* bare RuAl(110), Ru atom (bonded to 7 C, and to 2 Al and Ru of the surface) of intact adsorbed (2,4-dimethylpentadienyl)(ethylcyclopentadienyl)ruthenium, coverage 1.00 per nm²: RPBE ΔSCF on r²SCAN+rVV10 geometries (remark: its lab check passed, but had no case like this; partly dissociated, with a bond stretched by over 18%; less sure for a transition metal in a compound) XPS chemical shift of Ru 3d5/2 from the substrate component 1.13 eV